Q: What does rev-vdW-DF2 give for ZrBr3 adsorbed on Si-terminated ZrSi2(021) (axes c < a < b)?
A: The shortest Zr–Si bond length between adsorbate and surface is 2.63 Å, the d_min(Zr_ads-Zr_surf) is 3.38 Å, the shortest Br–Zr bond length between adsorbate and surface is 2.94 Å and the maximum Zr-Br bond length within the adsorbate is 2.67 Å.